DFT results

At the r²SCAN+U level, Mn₃Cl₈ (C2/m) shows a theoretical density of 2.96 g/cm^3 and a signed distance to the hull of all other phases (positive above) of 37 meV atom⁻¹.

According to DFT (r2SCAN), BeIrCe (C2/m) has a theoretical density of 10.06 g/cm^3, a signed distance to the hull of all other phases (positive above) of 92 meV atom⁻¹, a cohesive energy of 5.52 eV atom⁻¹ and a DOS at the Fermi level of 0.63 per eV per atom.

At the r²SCAN+rVV10 level, La2ThSnSe3 (Cc) shows a theoretical density of 7.49 g/cm^3 and a cohesive energy of 5.57 eV atom⁻¹.

According to DFT-PBE, Cs2AgRhCl6 (Fm-3m) has a theoretical density of 4.18 g/cm^3, a signed distance to the hull of all other phases (positive above) of -7 meV atom⁻¹ and a cohesive energy of 3.02 eV atom⁻¹.

At the DFT (r2SCAN) level, Ga₈IrSc₂ (P4/mmm) (spin polarisation off) shows a theoretical density of 7.47 g/cm^3, a cohesive energy of 3.98 eV atom⁻¹ and a DOS at the Fermi level of 0.32 per eV per atom.

According to DFT (r2SCAN), Nb₃TiS₆ (P6₃22) has a theoretical density of 4.73 g/cm^3, a signed distance to the hull of all other phases (positive above) of -38 meV atom⁻¹, a cohesive energy of 5.64 eV atom⁻¹ and a DOS at the Fermi level of 0.03 per eV per atom.

According to DFT-PBE, SrSeO3 (P21/c) has a theoretical density of 4.14 g/cm^3 and a cohesive energy of 4.55 eV atom⁻¹.

According to r²SCAN+U, Li2CoRhO4 (Imma) has a theoretical density of 5.68 g/cm^3 and a signed distance to the hull of all other phases (positive above) of 12 meV atom⁻¹.

According to DFT (r2SCAN), SnPbEu₆O₂ (Fm3̄m) has a theoretical density of 8.34 g/cm^3, a signed distance to the hull of all other phases (positive above) of 0 meV atom⁻¹, a cohesive energy of 4.20 eV atom⁻¹ and a DOS at the Fermi level of 0.43 per eV per atom.

At the DFT (r2SCAN) level, CuSrSb₂ (P4/nmm) shows a theoretical density of 6.20 g/cm^3, a signed distance to the hull of all other phases (positive above) of 32 meV atom⁻¹, a cohesive energy of 3.29 eV atom⁻¹ and a DOS at the Fermi level of 0.44 per eV per atom.

According to DFT (r2SCAN), SnCoLa (Pnma) has a theoretical density of 7.56 g/cm^3, a signed distance to the hull of all other phases (positive above) of 143 meV atom⁻¹, a cohesive energy of 4.44 eV atom⁻¹ and a DOS at the Fermi level of 0.44 per eV per atom.

According to DFT (r2SCAN), NiCo₂Sc₃C₃ (Cccm) has a theoretical density of 4.94 g/cm^3, a signed distance to the hull of all other phases (positive above) of 55 meV atom⁻¹, a cohesive energy of 5.85 eV atom⁻¹ and a DOS at the Fermi level of 0.45 per eV per atom.

According to DFT (r2SCAN), Rh₄Na₃Ge₄ (I4̄3m) has a theoretical density of 6.07 g/cm^3, a cohesive energy of 4.17 eV atom⁻¹ and a DOS at the Fermi level of 0.41 per eV per atom.

According to DFT-PBE, CdB₂S₆ (P2₁/c) has a theoretical density of 2.99 g/cm^3, a signed distance to the hull of all other phases (positive above) of 141 meV atom⁻¹ and a cohesive energy of 3.78 eV atom⁻¹.

At the DFT (r2SCAN) level, CuTl₂BrF₃ (Aea2) shows a theoretical density of 6.78 g/cm^3, a signed distance to the hull of all other phases (positive above) of 65 meV atom⁻¹ and a cohesive energy of 3.30 eV atom⁻¹.

According to r²SCAN+rVV10, rhombohedral SbI3 (R-3) has a theoretical density of 5.07 g/cm^3, a signed distance to the hull of all other phases (positive above) of -128 meV atom⁻¹ and a cohesive energy of 2.16 eV atom⁻¹. When it is measured, the density is 4.917 g/cm³ (hexagonal, 290 K) and the cohesive energy is 1.73 eV per atom (heats of formation).

At the DFT (r2SCAN) level, Ni₃CoSc₂Si₄ (P4̄m2) shows a theoretical density of 5.30 g/cm^3, a cohesive energy of 5.33 eV atom⁻¹ and a DOS at the Fermi level of 0.532 per eV per atom.

According to DFT (r2SCAN), TaV2W2 (I4/mmm) has a theoretical density of 14.18 g/cm^3, a cohesive energy of 6.69 eV atom⁻¹ and a DOS at the Fermi level of 0.88 per eV per atom.

At the DFT (r2SCAN) level, TaTiBa₂O₆ (Fm3̄m) shows a theoretical density of 7.48 g/cm^3, a signed distance to the hull of all other phases (positive above) of -7 meV atom⁻¹, a cohesive energy of 6.70 eV atom⁻¹ and a DOS at the Fermi level of 0.25 per eV per atom.

According to DFT (r2SCAN), SnPb₂S₄ (Pbam) has a theoretical density of 5.98 g/cm^3, a signed distance to the hull of all other phases (positive above) of 6 meV atom⁻¹ and a cohesive energy of 3.53 eV atom⁻¹.

According to DFT-PBEsol, LuPaPt2 (Amm2) has a theoretical density of 15.82 g/cm^3 and a DOS at the Fermi level of 0.79 per eV per atom.

At the DFT (r2SCAN) level, FeMnSe₂ (P4̄m2) shows a theoretical density of 4.45 g/cm^3 and a cohesive energy of 3.66 eV atom⁻¹.

According to LAK, MgLiP (R3̄m) has a theoretical density of 1.91 g/cm^3.

According to DFT (r2SCAN), Rh2NbGa (Fm-3m) has a theoretical density of 10.23 g/cm^3, a cohesive energy of 5.60 eV atom⁻¹ and a DOS at the Fermi level of 0.89 per eV per atom.